Sc3PSe2 (space group Immm) by r2SCAN => CIE 1976 lightness 51, CIE 1976 a* coordinate 3, CIE b* -10, CIELAB chroma C* 10
AuV6As (space group Pm-3) by r2SCAN => CIE 1976 lightness 82, CIE 1976 a* coordinate -1, CIE b* 2, CIELAB chroma C* 2
Ga2Ir3Ba (space group P6/mmm) by r2SCAN => CIE 1976 lightness 82, CIE 1976 a* coordinate 2, CIE b* 9, CIELAB chroma C* 9
GaZn2MgSr (space group I4mm) by r2SCAN => CIE 1976 lightness 82, CIE 1976 a* coordinate 2, CIE b* 6, CIELAB chroma C* 6
RuNi2ScC (space group P4/mmm) by r2SCAN => CIE 1976 lightness 76, CIE 1976 a* coordinate 1, CIE b* 4, CIELAB chroma C* 4
Au4Sc3Ca (space group R-3m) by r2SCAN => CIE 1976 lightness 69, CIE 1976 a* coordinate 12, CIE b* 9, CIELAB chroma C* 15
AlAg (space group P2_1/m) by r2SCAN => CIE 1976 lightness 85, CIE 1976 a* coordinate -1, CIE b* -4, CIELAB chroma C* 4
Ga6YCa (space group Pmm2) by r2SCAN => CIE 1976 lightness 85, CIE 1976 a* coordinate 1, CIE b* 1, CIELAB chroma C* 2
A15 Mo3Si (space group Pm-3n) by r2SCAN => CIE 1976 lightness 81, CIE 1976 a* coordinate 0.00, CIE b* -1, CIELAB chroma C* 1
Sn3P4 (space group R-3m) by r²SCAN+rVV10 => CIE 1976 lightness 74, CIE 1976 a* coordinate -2, CIE b* 0.00, CIELAB chroma C* 2
telluropalladinite (Pd9Te4) by r2SCAN => CIE 1976 lightness 78, CIE 1976 a* coordinate 2, CIE b* 7, CIELAB chroma C* 7
Ba2Zn6Ga3 (space group P-62m) by r2SCAN => CIE 1976 lightness 80, CIE 1976 a* coordinate 2, CIE b* 7, CIELAB chroma C* 8
Ca4ZnGa3 (space group Pmm2) by r2SCAN => CIE 1976 lightness 79, CIE 1976 a* coordinate 9, CIE b* 2, CIELAB chroma C* 9
Ga2La3Ge3 (space group I4cm) by r2SCAN => CIE 1976 lightness 76, CIE 1976 a* coordinate 1, CIE b* -2, CIELAB chroma C* 2
AuRhSb4 (space group P2_1/c) by r2SCAN => CIE 1976 lightness 82, CIE 1976 a* coordinate 0.00, CIE b* 2, CIELAB chroma C* 2
Zn2Nb4C (space group Fd-3m) by r2SCAN => CIE 1976 lightness 79, CIE 1976 a* coordinate 3, CIE b* 1, CIELAB chroma C* 3